Computed values

* CH3C(CH2)OH/Cu(111): rev-vdW-DF2 smallest bond length between C of the adsorbate and Cu of the surface 2.31 angstrom, r_max(C–C), adsorbate-internal bonds 1.49 angstrom, C–O bond length in the adsorbate 1.35 angstrom